Simulation summary

Crystal, Symmetry, Case, Functional, Remark, Result
h-BN, P63/mmc, "O on N's site next to O on N's site, at the measured lattice, charge -1, C1 symmetry, atom: the defect's O with the shorter distance to its nearest B, with 2 B as neighbours", HSE06 hybrid DFT, -, Einstein wavenumber ν̃_E in the stiffest direction with the remaining atoms held fixed 975 1/cm
clean (10-10) surface of β-Si3N4, -, "reacted GaMe3 (split into CH3Ga (on N) and 2 × CH3 (on Si)), coverage 0.76 per nm²", r2SCAN on r2SCAN+rVV10 geometries, other products may be lower, vacuum-level shift upon adsorption (vs. the adsorbate-free surface) -1.07 eV
SiC (silicon carbide), F-43m, "Si interstitial at the C-core 90° Shockley partial dislocation, Burgers vector 1/6⟨112⟩, line along ⟨110⟩, glide plane (111), core structure: glide set, with the double-period reconstruction, one defect per 12.3 Å of line", r2SCAN meta-GGA, not checked against measurements; an electronic state is unsure, "(+2/+1) transition level above the bulk valence band maximum for the defect at the dislocation core 0.65 eV; (+1/0) transition level above the bulk valence band maximum for the defect at the dislocation core 1.34 eV; (0/-1) transition level above the bulk valence band maximum for the defect at the dislocation core 1.65 eV; charge transition level ε(+3/+2) in the bulk, relative to the VBM 1.28 eV; charge transition level ε(+2/0) in the bulk, relative to the VBM 1.42 eV"
amorphous In-Zn oxide (In:Zn = 5:1), -, "In atom (bonded to 5 O; 3.45 Å from the defect) at interstitial H (charge -1; as H on metal; nearest metals Zn at 1.7 Å, In at 2.2 Å, In at 2.4 Å, Zn at 3.1 Å and In at 3.1 Å)", LAK on r2SCAN geometries, "such values missed their lab check, which had only other elements; a learned potential made the glass; usually not the lowest form at this charge; includes a lasting rearrangement of the glass", C_Q (e²qQ/h) of ¹¹⁵In 187 MHz
bixbyite indium oxide, -, "tellurium at the oxygen position, net spin 1 μB at charge +5 and 0 μB at charge +4", r2SCAN meta-GGA, one charge is never the lowest (negative U); it has rearranged away from the named sites; an unsure charge correction; one charge would lose its carrier to a band; this method missed its lab check, transition level (5+/4+) above Ev -0.10 eV; transition level (5+/4+) below Ec 1.77 eV
substitutional F on the N site near the interface of Al2O3 on GaN(0001), -, "0.4 Å into the GaN from interface 1, the Ga face, (0001), of GaN against Al2O3", r2SCAN meta-GGA, one site in one model; a metastable level in HSE06; includes a wider rearrangement of the stack; the same calculation in HSE06 missed its lab check, (+1/0) charge transition level above the VBM of GaN 1.25 eV
monoclinic zirconia, P2_1/c, "palladium at the zirconium position, charge -3, spin 1/2, about C1 symmetry, nucleus: Zr with 7 O at 1.96 to 2.31 Å, 3.69 Å from the atom with the most spin", DD-PBE0 on HSE06 geometries, hardly checked against measurements for such a metal; the isotropic part is numerically unsure by about 3 MHz; the isotropic part lacks core polarization, ⁹¹Zr Fermi contact term A_iso -2.20 MHz
Cu, Fm-3m, "V-C pair (V on Cu's site and interstitial C), 108-site supercell, 4.06 Å apart, sharing 1 host neighbour, C beside 6 Cu", r2SCAN meta-GGA, -, change in relaxation volume upon pair formation 0.0 Å^3; greatest distance moved by a host atom 0.14 Å; Bader charge on V 1.02 e; shortest vanadium-copper distance 2.53 Å; displacement of V from the ideal lattice site 0.04 Å; Bader charge on C -0.94 e
non-crystalline In–Ga–Zn oxide with [In]:[Ga]:[Zn] = 4:1:1, -, "O atom (bonded to 3 In and 1 Ga; 2.69 Å from the defect) at an O vacancy holding two H (charge 0; as two H on metals; the missing O was bonded to 3 In; nearest metals In at 2.1 Å, In at 2.2 Å, In at 2.2 Å, In at 3.0 Å and In at 3.4 Å)", r2SCAN meta-GGA, such values missed their lab check; a learned potential made the glass, ¹⁷O quadrupolar coupling constant C_Q -2.67 MHz; asymmetry parameter η of the electric field gradient tensor 0.68
non-crystalline In–Ga–Zn oxide with [In]:[Ga]:[Zn] = 1:4:1, -, "Ga atom (neighbours O at 1.84, 1.88, 1.93, 1.94 and 2.17 Å; nearest metal Zn at 2.90 Å; 2.62 Å from the defect) at interstitial H (charge +1; as a hydroxyl; nearest metals Zn at 2.5 Å, Ga at 2.5 Å, Ga at 2.6 Å, Zn at 2.6 Å and Ga at 2.7 Å)", HSE06 on r2SCAN geometries, "such values missed their lab check; a learned potential made the glass; the sign means little, as η is near 1", NQCC C_Q for Ga-71 14.9 MHz; asymmetry parameter η of the electric field gradient tensor 0.97
Ta2C, P-3m1, "dissolved Sb, rich limits set by the pure elements or spontaneous vacancies, ignoring other compounds", PBEsol on r2SCAN geometries, not checked against measurements, "equilibrium Ea for interstitial diffusion from the ground-state site, Ta-rich 7.52 eV; equilibrium Ea for interstitial diffusion from the ground-state site, C-rich 8.52 eV"
abstraction reaction Nb(CH3)3Cl2 + NH2 → Nb(CH2)(CH3)2Cl2 + NH3 in the gas phase, -, -, ωB97M-V//ωB97X-D3(BJ), this method missed its lab check on activation energies, activation enthalpy at 298 K relative to the separated reactants on the doublet surface 23.1 kJ/mol
InAlP2, P-4m2, interstitial silicon, HSE06 hybrid DFT, a lower state may be missing; the guest may have taken a host atom's site; a charge may not be stable; this method missed its lab check, transition level (4+/3+) above Ev 0.19 eV; transition level (4+/3+) below Ec 2.08 eV
a-Ga-Zn-O (cation ratio Ga:Zn = 1:1), -, "Zn atom (neighbours O at 1.87, 1.89 and 2.02 Å; nearest metal Zn at 2.65 Å; 2.58 Å from the defect) at interstitial H (charge +1; as a hydroxyl; nearest metals Zn at 2.2 Å, Ga at 2.3 Å, Zn at 2.4 Å, Zn at 2.6 Å and Ga at 2.6 Å)", LAK on r2SCAN geometries, such values missed their lab check; a learned potential made the glass, ⁶⁷Zn C_Q 47.0 MHz; asymmetry parameter η of the electric field gradient tensor 0.73
a-Ga-Zn-O (cation ratio Ga:Zn = 1:5), -, "O atom (bonded to 3 Ga at 1.86 to 1.92 Å), defect-free, quenched sample 3", r2SCAN with semicore states, such values missed their lab check; a learned potential made the glass, ¹⁷O quadrupolar coupling constant C_Q 6.22 MHz
C diffusion along the Σ3 (110) twist grain boundary in bcc Mo, -, -, r2SCAN meta-GGA, this method missed its lab check, carbon interstitial migration energy in the [1-12] direction 1.89 eV; carbon interstitial migration energy in the [1-1-1] direction 2.05 eV
"aqueous cleavage of the Si-C bond of SiF3-CH=CH2 (a cluster model of a low-k film, as made or after a plasma) by F⁻", -, "3 further explicit waters, etchant at 1 mol/L, an alternative to the lowest path found, associative path", LC-ωPBE-D3(BJ)/SMD//B3LYP-D4, "this method missed its lab check; rough, as a constrained structure stands in for a saddle", Gibbs free energy of activation ΔG‡ at 25 °C for the greatest climb from the reactants or any previously reached minimum 115.9 kJ/mol
surface reaction CH3(a) → CH2(a) + H(a) on Rh(211) with CH3 preadsorbed at 7.5 nm⁻², -, 1.07 nm² cell, harmonic transition-state theory on rev-vdW-DF2, "this method missed its lab check on clean surfaces' barriers; an adsorbed state may be short-lived; the layer rearranges into a higher form than its reference, and a lower one may exist", "log10 kb (s⁻¹ per site, unit coverages) at 300 °C 8.5"
clean Pd(111) surface after uptake of 7.6 Cl atoms/nm², -, "reaction HCl(g) → Cl(surface) + 1/2 H2(g), 0.79 nm² cell", RPBE//r2SCAN+rVV10, r2SCAN+rVV10 missed its lab check; its electronic state is in doubt; r2SCAN+rVV10's magnetism here may be an artefact, average reaction energy from zero to this coverage 0.02 eV
bare Ta(110) surface, -, "ordered monolayer of the alkyne C20H38 (R-C≡CH → RCC* + ½ H2, R = octadecyl), 3.72 molecules per nm², 2 per cell", optB88-vdW on rev-vdW-DF2 geometries, not checked against measurements, reaction energy per molecule relative to the uncoated surface and gas-phase molecules (negative = favorable) -5.83 eV
a-In-Zn-O (cation ratio In:Zn = 1:5), -, "Zn atom (bonded to 4 O; 2.72 Å from the defect) at interstitial H (charge +1; as a hydroxyl; nearest metals Zn at 2.3 Å, Zn at 2.3 Å, Zn at 2.6 Å, Zn at 2.6 Å and Zn at 2.7 Å)", HSE06 on r2SCAN geometries, such values missed their lab check; a learned potential made the glass, ⁶⁷Zn C_Q 19.4 MHz
orthorhombic antimony selenide, -, "phosphorus at the selenium position, on the 4c site with 3 Sb neighbours at a mean 2.87 Å", DD-RSH-CAM, -, "nearest-neighbor P-Se distance (charge state +1) 2.31 Å; P displacement from the ideal lattice site, charge state +1 0.71 Å; nearest-neighbor P-Sb distance (charge state -1) 2.57 Å; P displacement from the ideal lattice site, charge state -1 0.09 Å"
cubic yttrium oxide, Ia-3, "copper at the yttrium position, charge 0, spin 1, on the Y site with 6 O at a mean 2.28 Å, about S6 symmetry, nucleus: O with 1 Cu at 2.13 Å and 3 Y at 2.28 to 2.32 Å, 2.13 Å from the atom with the most spin, mean of 6 alike", PBEsol on HSE06 geometries, -, isotropic ¹⁷O hyperfine constant A_iso -18.5 MHz; anisotropic part b of the ¹⁷O hyperfine interaction (A∥ = a_iso + 2b) -13.2 MHz; nuclear quadrupole coupling constant of ¹⁷O -4.71 MHz; net unpaired spin inside the atomic Voronoi polyhedron 0.174 electrons
"hydroxylated monoclinic HfO2(001), with 7.6 bridging OH per nm², then modified (added HF: 5.7 per nm²)", -, "recoil ejection of HfF from the surface, kick along the outward normal to the group HfF as a whole, which has 5 Hf-O and 1 Hf-F bonds to the surface and whose Hf lies 1.93 Å below the highest atom, 1.06 nm² cell at 0 K, one trajectory after a recoil of 13.02 eV, the departing fragment being the kicked atoms with any ligands that hung on them, less any that have broken away", r2SCAN molecular dynamics, "may be off, as the trajectory didn't conserve energy well", "kinetic energy of the leaving fragment in the normal direction, t = 200.8 fs 0.77 eV; kinetic energy of the leaving fragment in the normal direction, t = 263.8 fs 0.53 eV; kinetic energy of the leaving fragment in the normal direction, t = 347.6 fs 0.28 eV; kinetic energy of the leaving fragment in the normal direction, t = 435.7 fs 0.33 eV; kinetic energy of the leaving fragment in the normal direction, t = 515.44 fs 0.39 eV"
acid hydrolysis of the Si–Br bond in Si(SiH3)3–Br (a cluster model of halogen-etched silicon) by H3O⁺ in aqueous solution, -, "2 further explicit waters, etchant at 1 mol/L, associative path", LC-ωPBE-D3(BJ)/SMD//B3LYP-D4, "this method missed its lab check; probably too high, as the hydronium must stay beside the bond", Gibbs free energy of association of the separated reactants into the reactant complex at 25 °C 33.8 kJ/mol; G(adduct intermediate) − G(separated reactants) at 25 °C 59.6 kJ/mol; ΔG of the product complex vs. separated reactants (25 °C) 73.1 kJ/mol
second transition state in the aqueous oxidation of the Si-C bond of Si(OH)2F-CH2SiH3 (a cluster model of SiC or SiCO) by H2SO5, -, "3 further explicit waters, etchant at 1 mol/L, its parts already together, multistep oxidation; at this point: C-O forms, Si-C breaks, O-O breaks and 2 H transfers", B3LYP-D4/C-PCM, -, Si–C distance to the leaving group 1.979 Å; magnitude of the imaginary vibrational frequency 532 1/cm
α-cristobalite SiO2(101) with 4.9 single silanols per nm², -, "band of the Si-O stretch of OH bonded to Hf and Si (one mode per cell) at the reacting site after the step Hf-O-H* + TiCl4 → Hf-O-TiCl3* + HCl (earlier: HfCl4 binds at O-H and loses Cl as HCl, then H2O replaces the grafted group's Cl with OH, releasing HCl (three times)), 1.6 nm² cell", r2SCAN+rVV10, the product may have lower forms, bond length averaged over the stretching bonds 1.688 Å; Cartesian interatomic force constant along the bond 17.0 eV/Å²
gaseous CoF(iPr-amd), -, "name: (N,N'-diisopropylacetamidinato)fluorocobalt", binary-encounter-Bethe (BEB) theory on G0W0 levels//ωB97X-D3(BJ), not checked against measurements, total EI cross section (10 eV) 0.337 Å²; total EI cross section (12 eV) 0.941 Å²; total EI cross section (15 eV) 3.38 Å²; total EI cross section (20 eV) 9.55 Å²; total EI cross section (30 eV) 19.1 Å²; total EI cross section (50 eV) 27.7 Å²
HCOOH* → HCO* + OH* on ruthenium(0001) with a preadsorbed chd layer of 1.9 molecules per nm², -, "1.59 nm² cell, chd: 1,3-cyclohexadiene", harmonic transition-state theory on optB88-vdW//rev-vdW-DF2, the same calculation in rev-vdW-DF2 missed its lab check on clean surfaces' barriers; an adsorbed state may be short-lived, "log10 kb (s⁻¹ per site, unit coverages) at 300 °C 5.0"
hafnon (hafnium silicate), -, rhodium at the silicon position, DD-RSH-CAM, a further charge may be stable, lowest stable charge state q -5 e
gaseous PPhCl2, -, name: dichloro(phenyl)phosphine, binary-encounter-Bethe (BEB) theory on G0W0 levels//ωB97X-D3(BJ), this method missed its lab check, maximum total electron-impact ionization cross section 24.0 Å²
"(Pb, H) co-doped anatase TiO2 (1 Pb_Ti + 2 H_i in 16 f.u.)", -, "lowest arrangement found, stress-free, space group C2, the ideal anatase cell's axes a ≤ b", GGA-PBEsol, not checked against measurements, a 3.761 Å; unit-cell edge length b 3.761 Å; c 10.125 Å; formula-unit volume 35.81 Å^3; largest cell-angle deviation Δθ_max from 90° 0.2 degrees